Calculated properties

We ran r2SCAN+rVV10 on orthorhombic Rb3OBr (No. 62) and found that its density of states effective mass for electrons is 0.37 m₀, its 300 K effective density of conduction-band states NC is 5.6e+18 cm^-3, its splitting between the lowest and second-lowest conduction bands is 0.63 eV, its valence-band hole effective mass is 10 m₀, its hole density-of-states effective mass is 16 m₀ and its VB effective density of states at room temperature is 1.6e+21 cm^-3. We ran DFT-r2SCAN on cubic Tl4CaU3O12 (No. 229) and found that its density of states effective mass for electrons is 6.8 m₀, its 300 K effective density of conduction-band states NC is 4.4e+20 cm^-3, its splitting between the lowest and second-lowest conduction bands is 0.00 eV, its valence-band hole effective mass is 0.99 m₀, its hole density-of-states effective mass is 2.2 m₀ and its VB effective density of states at room temperature is 8.1e+19 cm^-3. When rhombohedral KLiGa2H8 (No. 148) is calculated with DFT-r2SCAN, the density of states effective mass for electrons is 2.9 m₀, the 300 K effective density of conduction-band states NC is 1.3e+20 cm^-3, the splitting between the lowest and second-lowest conduction bands is 0.36 eV, the valence-band hole effective mass is 1.6 m₀, the hole density-of-states effective mass is 5.4 m₀ and the VB effective density of states at room temperature is 3.1e+20 cm^-3. When orthorhombic Ba5Sb2AsO (No. 36) is calculated with r2SCAN+rVV10, the density of states effective mass for electrons is 5.4 m₀, the 300 K effective density of conduction-band states NC is 3.2e+20 cm^-3, the spacing of the two lowest conduction bands in the spin channel of the CBM is 0.00 eV, the valence-band hole effective mass is 1.3 m₀, the hole density-of-states effective mass is 2.4 m₀ and the VB effective density of states at room temperature is 9.3e+19 cm^-3.